According to vdW-DF-cx, BaCuSi2 [Cmcm] has a near-Fermi-level density of states (DOS, window half-width ≈ 0.2 eV) of 0.448 states/eV per atom.